{"compound": "monoclinic ZrO2", "space_group": "P21/c", "system": "interstitial H next to interstitial H, charge -1, spin 1/2, about C1 symmetry, nucleus: Zr with 7 O at 2.04 to 2.31 Å, 4.01 Å from the atom with the most spin", "method": "HSE06", "remark": "hardly checked against measurements for such a metal; this charge is never the stable one; the orbital term is left out, and may be large; the isotropic part lacks core polarization", "axial ⁹¹Zr hyperfine coupling b (A∥ = a + 2b) [MHz]": 0.72}
{"compound": "ordered Hf0.5Zr0.5O2", "space_group": "Pc", "system": "silicon incorporated on the hafnium sublattice, polar orthorhombic phase, Hf and Zr in alternate (001) planes, charge +1, spin 1/2, about C1 symmetry, nucleus: Zr with 7 O at 2.03 to 2.27 Å, 3.73 Å from the atom with the most spin", "method": "PBEsol on HSE06 geometries", "remark": "the isotropic part lacks core polarization", "axial ⁹¹Zr hyperfine coupling b (A∥ = a + 2b) [MHz]": -0.46}